crystal & symmetry & theory & volume [Å³/atom] \\
\hline
MgI2·2H2O & #12 & r²SCAN+rVV10 & 17 \\